Calculated properties

r2SCAN predicts that SmYV2O6 in P21/m (remark: 4f moments left out) has a largest atomic moment of 1.49 μB, a magnetisation of 0.00 T and a lead of parallel spins over the best other order of -21 meV per magnetic atom.
r²SCAN+rVV10 predicts that GdIn23As8Se24 in Cm has a shear modulus of 15 GPa and a Young's modulus of 40 GPa.
r²SCAN+rVV10 gives TlTaF8 in P-1 a volume of 15.9 Å³/atom.
r2SCAN predicts that a (013)-oriented VMnP surface in Pnma, orthorhombic has a work function of 4.13 eV.
HSE06 predicts that Cs₆Hg₃F₂ in P4/mbm, tetragonal has a theoretical band gap of 0.00 eV.
r²SCAN+rVV10 gives CsAgHfSe₃ in Cmcm, orthorhombic a volume of 27.4 Å³/atom.
r²SCANh gives Pb16PdZr4Ti11O48 in Fmm2 a theoretical band gap with spin-orbit coupling of 2.29 eV and a density of 8.00 g/cm³.
HSE06 gives Cd₂SF₂ in P4₂/nmc, tetragonal a theoretical least direct gap of 2.38 eV.
HSE06 predicts that Ca₇Mn₁₆BeAs₁₆ in Cm, monoclinic has a volume of 22.1 Å³/atom.
r²SCAN+rVV10 predicts that Zn₅SnS₆ in C2/m, monoclinic has an energy of formation of -0.87 eV/atom.
r²SCAN+U gives Ni(HCO₃)₂ in P2₁/c, monoclinic a shear modulus of 22 GPa and a Young's modulus of 57 GPa.
vdW-DF-cx gives 2H-MoTe2 in P63/mmc a density of 7.88 g/cm³. In experiments on it, the density is 7.7 g/cm³ (hexagonal, 298 K).